First-principles data

BaSr2Si3O9 (space group P-1) was studied in r²SCAN, where its shortest Si–O distance equals 1.59 Å, its shortest Sr–O distance equals 2.44 Å and its shortest Ba–O distance equals 2.64 Å. the strontium platinum phosphide Sr3Pt2P3 (space group Cmcm) was studied in r²SCAN, where its P–P nearest-neighbor distance equals 2.28 Å, its shortest Pt–P distance equals 2.41 Å and its shortest Sr–P distance equals 3.05 Å. hcp Re (space group P63/mmc) was studied in r²SCAN, where its Re–Re nearest-neighbor distance equals 2.74 Å. the barium protactinium arsenide Ba2PaAs3 (space group C2/m) was studied in r2SCAN+rVV10, where its shortest Pa–As distance equals 2.89 Å and its shortest Ba–As distance equals 3.16 Å. the Ba-Mg-Au compound BaMg2Au (space group Cmcm) was studied in r²SCAN, where its shortest Mg–Au distance equals 2.84 Å and its shortest Ba–Au distance equals 3.31 Å. CsCu3Zn2V2O10Cl (space group C2) was studied in r²SCAN, where its shortest V–O distance equals 1.67 Å, its shortest Cu–O distance equals 1.86 Å, its shortest Zn–O distance equals 1.93 Å, its shortest Cu–Cl distance equals 2.73 Å and its shortest Cs–O distance equals 3.60 Å. Within r2SCAN+U, the nickel palladium fluoride NiPd2F8 (space group C2/m) is found to have a shortest Pd–F distance of 1.93 Å and a shortest Ni–F distance of 1.95 Å. the rubidium neptunium bromide Rb3NpBr6 (space group P21/c) was studied in r2SCAN+U, where its shortest Np–Br distance equals 2.91 Å and its shortest Rb–Br distance equals 3.36 Å. Within r²SCAN, Na3Tl3CoO8 (space group R-3m) is found to have a shortest Co–O distance of 1.91 Å, a shortest Tl–O distance of 2.26 Å and a shortest Na–O distance of 2.39 Å. Rb2Ba3Cu2Sb2S10 (space group C2/m) was studied in r2SCAN+rVV10, where its S–S nearest-neighbor distance equals 2.15 Å, its shortest Cu–S distance equals 2.25 Å, its shortest Sb–S distance equals 2.43 Å, its shortest Ba–S distance equals 3.18 Å and its shortest Rb–S distance equals 3.39 Å. Within r2SCAN+rVV10, La6PTe3S2 (space group C2/m) is found to have a shortest La–P distance of 2.93 Å, a shortest La–S distance of 2.95 Å and a shortest La–Te distance of 3.26 Å. the Ta-Ru-Zn compound TaRu2Zn (space group Fm-3m) was studied in r²SCAN, where its shortest Ru–Zn distance equals 2.66 Å and its shortest Ta–Ru distance equals 2.66 Å. Within r²SCAN, Ba12Au6Bi (space group Im-3) is found to have an Au–Au nearest-neighbor distance of 2.95 Å, a shortest Ba–Au distance of 3.20 Å and a shortest Ba–Bi distance of 4.11 Å. Li2YSbS4 (space group Imma) was studied in r²SCAN, where its shortest Li–S distance equals 2.72 Å, its shortest Y–S distance equals 2.73 Å and its shortest Sb–S distance equals 2.74 Å. Within r²SCAN, the La-Cu-Al compound LaCu2Al3 (space group P6/mmm) is found to have a shortest Cu–Al distance of 2.59 Å and a shortest La–Cu distance of 3.15 Å. Within r²SCAN, the Sr-Au compound SrAu3 (space group Pmmm) is found to have an Au–Au nearest-neighbor distance of 2.66 Å and a shortest Sr–Au distance of 3.33 Å.